Computed values

compound, space group, case, lab value, theory, calculated band gap [eV]
monoclinic Sr2YAgSe4, P2/m, -, -, evGW0@r2SCAN, 2.12
tetragonal B5N4P, I-4m2, -, -, HSE06, 1.39
BaSrCa2Li, P4/mmm, -, -, HSE06, 0.00
rhombohedral ZnSnS3, R-3, -, -, PBEsol, 1.16
rhombohedral Nb2Ti3Ir, R-3m, constrained to the Zr2Ti3Ir lattice, -, LDA (VWN), 0.00
tetragonal Zn2OS, I-42d, -3.6% (100) biaxial strain, ZnO0.5S0.5 (alloy): band gap 2.6 eV (film), PBEsol, 1.17
3R-MoTe2, R3m, "+3% biaxial strain in the (0001) plane, other dimensions held", "unstrained MoTe2 (2H): band gap 1.0 eV (bulk, approximate value)", LDA, 0.51
tetragonal Ti2AlRh, P4/mmm, -, -, HSE06, 0.00
TiSn2O6, P-31m, on the lattice of ZrSn2O6, -, LDA+U, 2.03
hexagonal PtAg2Cu3, P-6m2, -, -, rSCAN, 0.00
tetragonal CaMg2Cu3, P4/mmm, -, -, HSE12, 0.00
monoclinic Sr2Ca4TeS5, C2, -, -, HSE06, 2.99
monoclinic calcium peroxide (CaO2), C2/c, -, -, DD-RSH-CAM, 7.72
Hf3Ru6In2Ga, Immm, -, -, HSE06, 0.00
rhombohedral InGa2AlO6, R-3, -0.75% (0001) biaxial strain, -, r2SCAN, 3.49
AlSeCl7, P1, -, -, r2SCAN+D3(BJ), 3.17